First-principles data

- RbCuTe (P4/nmm): HSE calculated energy band gap 1.55 eV
- In3AgAs2S2 (#115), (001) facet: r2SCAN+rVV10 (remark: may be polar) E_surf 0.96 J m-2
- C7H2N2S2F3 (#2): G0W0@r2SCAN calculated Eg,dir − Eg (G0W0, no excitonic effects) 0.02 eV
- scheelite-type ZrGeO4: G0W0@r2SCAN, before the exciton one-shot GW bandgap before subtracting the exciton binding energy 6.33 eV